C₈H₂N₁₀O₉ (Fdd2, No. 43)
functional: r2SCAN+rVV10
hole effective mass along [100]: 4.1 m₀
effective mass of holes in the c direction: 36 m₀

C₁₅H₁₁N₅O (P1̄, No. 2)
functional: r2SCAN+rVV10
hole mass along an axis tilted 3° from [110]: 1.1 m₀
hole effective mass m_h* at 23° from [100]: 7.9 m₀

KEuPS₄ (P2₁/m, No. 11)
functional: r2SCAN+rVV10
hole effective mass along b: 20 m₀

AgAs₁₅ (P1̄, No. 2)
functional: r2SCAN+rVV10
hole mass along an axis tilted 17° from [11̄0]: 0.17 m₀
hole mass along an axis tilted 3° from [110]: 0.96 m₀
hole effective mass at 9° from the normal to the ab plane: 1.9 m₀

SiBPN4 (R3)
functional: r2SCAN
valence-band hole effective mass within the ab plane: 1.9 m₀
effective mass of holes in the c direction: 0.75 m₀

Li(H₂SeO₃)(HSeO₃) (Pc, No. 7)
functional: r2SCAN
hole effective mass at 20 degrees from the direction perpendicular to the bc plane: 2.1 m₀
hole effective mass m_h* at 20° from [001]: 4.3 m₀
hole effective mass along b: 4.6 m₀

NdCrS3 (Pnma)
functional: r2SCAN
hole effective mass along b: 0.36 m₀
hole effective mass along [100]: 0.48 m₀
effective mass of holes in the c direction: 2.5 m₀

RaZnAm₂O₅ (I4/mcm, No. 140)
functional: r2SCAN
valence-band hole effective mass within the ab plane: 1.6 m₀
effective mass of holes in the c direction: 18 m₀

AlCrO2Cl2 (Pmm2)
functional: r2SCAN+U+rVV10
hole effective mass along b: 0.47 m₀

C₂₂H₁₆N₆O₁₀Zn (P1̄, No. 2)
functional: r2SCAN+rVV10
hole mass along an axis tilted 4° from [011̄]: 35 m₀
hole mass along an axis tilted 18° from [111]: 49 m₀

K₃Pu₃GeS₈ (R3̄m, No. 166)
functional: r2SCAN+rVV10
valence-band hole effective mass within the ab plane: 2.6 m₀

K₂UO₂Br₄ (C2/m, No. 12)
functional: r2SCAN+rVV10
hole mass along an axis tilted 19° from [101]: 0.79 m₀
hole effective mass along b: 31 m₀

Na₅AgAs₂ (P6₃/mmc, No. 194)
functional: r2SCAN+rVV10
valence-band hole effective mass within the ab plane: 1.6 m₀
effective mass of holes in the c direction: 1.6 m₀

Ba₂PbB₆O₁₂ (R3̄c, No. 167)
functional: r2SCAN
valence-band hole effective mass within the ab plane: 2.5 m₀
effective mass of holes in the c direction: 11 m₀

NaFeNbSe₃ (P2₁/m, No. 11)
functional: r2SCAN
hole effective mass along b: 0.44 m₀
hole mass along an axis tilted 4° from [101]: 6.0 m₀
hole mass along an axis tilted 16° from [101̄]: 31 m₀

CH3N5 (P212121)
functional: r2SCAN+rVV10
hole effective mass along b: 7.7 m₀
effective mass of holes in the c direction: 12 m₀
hole effective mass along [100]: 21 m₀

Bi2O2ICl (P4mm)
functional: r2SCAN+rVV10
valence-band hole effective mass within the ab plane: 0.52 m₀

LiCeZnAs₂ (P3m1, No. 156)
functional: r2SCAN
valence-band hole effective mass within the ab plane: 40 m₀

SrPdO3 (C2221)
functional: r2SCAN
effective mass of holes in the c direction: 3.6 m₀
hole effective mass along b: 7.3 m₀
hole effective mass along [100]: 8.2 m₀

Li₆CrCl₈ (I4/mmm, No. 139)
functional: r2SCAN+U
valence-band hole effective mass within the ab plane: 6.3 m₀
effective mass of holes in the c direction: 2.5 m₀

RbMgH2F (P4/mmm)
functional: r2SCAN
valence-band hole effective mass within the ab plane: 0.56 m₀
effective mass of holes in the c direction: 1.9 m₀

Rb₃La₂YSe₆ (C2/m, No. 12)
functional: r2SCAN+rVV10
hole effective mass along [100]: 0.74 m₀
hole effective mass along b: 0.76 m₀
m_h* (⊥ ab plane): 3.6 m₀

MgB₂O(OH)₆ (P4₂/n, No. 86)
functional: r2SCAN
valence-band hole effective mass within the ab plane: 6.6 m₀
effective mass of holes in the c direction: 18 m₀

Na₅AgGe₂S₇ (C2/c, No. 15)
functional: r2SCAN
effective mass of holes in the [101] direction: 1.7 m₀
hole effective mass along b: 5.5 m₀
hole effective mass m_h* at 23° from [100]: 9.3 m₀